Computed values

Compound, Symmetry, Theory, Calculated E_gap [eV]
BaCaGa4O8, Imm2, hybrid DFT (HSE06), 5.0
In₂NZr₃, P4₁32, hybrid DFT (HSE06), 0.0
B₂GaLuO₆, R3̄, DD-r2SCANH with spin-orbit coupling, 8.5
Au₂Br₁₁Cs₃, P2₁/c, r2SCAN+rVV10, 1.4
AlGe₂Ir₂, P3̄m1, DFT (r2SCAN), 0.0
InSc₂Se₄, Cmcm, hybrid DFT (HSE06), 0.0
Li₁₆PtS₃₂Tl₁₅Zn₁₆, P1, r2SCANh, 1.7
CaZrN2, I41/amd, DFT (r2SCAN), 0.4